Calculated properties

Calculations on the short-circuited Ru(0001)/Pca2_1-Hf$_{0.5}$Zr$_{0.5}$O$_2$(111)/Ru(0001) heterostructure (6 cation planes thick, ordered alloy, hcp Ru strained to fit the film, abrupt single-domain model, polarization counted from cubic fluorite, with 1/2 O removed and 1/2 N added for each outermost cation at its top interface, polarized away from the top interface, at the interface that the polarization points toward) with r2SCAN+rVV10 (remark: not checked against measurements) yield a distance along the interface normal from the film's last cations to the 1st electrode layer of 2.79 Å, a buckling of the interfacial electrode plane of 0.16 Å, an area-normalized Bader charge of the adjacent half-electrode of -0.83 e/nm², a mean Bader charge q$_{Bader}$ of the film's outermost O of -1.27 e and a maximum vertical offset Δz of the film's O from its outermost cations (positive toward the electrode) of 0.78 Å.